Simulation summary

When orthorhombic Ag2TaW (Imm2, no. 44) (at 12 GPa) is calculated with SevenNet-0 (machine-learned potential) (remark: doubtful: it relaxed to a cell whose proportions differ from the given one's by over 8%), the volume is 16 Å³ per atom.